Calculated properties

| formula | symmetry | case | theory | volume per atom [Å3/atom] |
|---|---|---|---|---|
| monoclinic ordered Hf₀.₅Ti₀.₅Si | P2₁/c, #14 | SL with (m, n) = (2, 2) | DFT-PBEsol | 16 |
| rhombohedral AsBInN | R3m, #160 | - | DFT-r2SCAN | 15 |